Formula, Symmetry, Functional, Computed VBM–CBM gap [eV]
K2CaAtO6, "Fm-3m, no. 225", r²SCAN, 0.00
(AsCl4)(AsF6), P4/n, r2SCAN+rVV10, 3.66